Simulation summary

We ran r²SCAN+rVV10 on C₁₆H₁₁MnN₄O₃ [P-1, No. 2] and found that its electron density of states mass is 7.4 m_e, its effective density of conduction states at 300 K is 5.1e+20 per cm³, its distance to the next conduction band is 0.04 eV, its hole mass is 23 m_e, its hole density of states mass is 11 m_e and its effective density of valence states at 300 K is 8.9e+20 per cm³.

We ran r2SCAN on YAcPuO₆ [P-31c, No. 163] and found that its electron density of states mass is 17 m_e, its effective density of conduction states at 300 K is 1.7e+21 per cm³, its distance to the next conduction band of its spin is 0.00 eV, its distance to the conduction bottom of the other spin is 0.62 eV, its hole mass is 9.9 m_e and its hole density of states mass is 7.7 m_e.

We ran r²SCAN+U on NiCr₂O₆ [P-1, No. 2] and found that its electron density of states mass is 12 m_e, its effective density of conduction states at 300 K is 1.1e+21 per cm³, its distance to the next conduction band of its spin is 0.00 eV, its hole mass is 3.0 m_e, its hole density of states mass is 4.2 m_e and its effective density of valence states at 300 K is 2.2e+20 per cm³.

When Ba₃La₂UP₆ [C2/m, No. 12] is calculated with r²SCAN+rVV10, the electron density of states mass is 8.1 m_e, the effective density of conduction states at 300 K is 5.8e+20 per cm³, the distance to the next conduction band is 0.01 eV, the hole mass is 1.5 m_e, the hole density of states mass is 2.8 m_e and the effective density of valence states at 300 K is 1.2e+20 per cm³.

We ran r2SCAN on Cu₃Ga₃SiSe₈ [P-4, No. 81] and found that its electron density of states mass is 0.15 m_e, its effective density of conduction states at 300 K is 1.5e+18 per cm³, its distance to the next conduction band is 0.73 eV, its hole mass is 1.0 m_e, its hole density of states mass is 2.3 m_e and its effective density of valence states at 300 K is 8.9e+19 per cm³.

We ran r2SCAN on YVS₃ [Pnma, No. 62] and found that its electron density of states mass is 2.1 m_e, its effective density of conduction states at 300 K is 7.7e+19 per cm³, its distance to the next conduction band of its spin is 0.00 eV, its distance to the conduction bottom of the other spin is 0.84 eV, its hole mass is 2.4 m_e and its hole density of states mass is 6.3 m_e.

When Rb₂KNbOF₅ [I4mm, No. 107] is calculated with r2SCAN, the electron density of states mass is 9.7 m_e, the effective density of conduction states at 300 K is 7.6e+20 per cm³, the distance to the next conduction band of its spin is 0.00 eV, the distance to the conduction bottom of the other spin is 0.09 eV, the hole mass is 26 m_e and the hole density of states mass is 14 m_e.

We ran r2SCAN on LiSr₂B₅O₁₀ [P2₁/m, No. 11] and found that its electron density of states mass is 0.65 m_e, its effective density of conduction states at 300 K is 1.3e+19 per cm³, its distance to the next conduction band is 0.32 eV, its hole mass is 5.1 m_e, its hole density of states mass is 8.4 m_e and its effective density of valence states at 300 K is 6.1e+20 per cm³.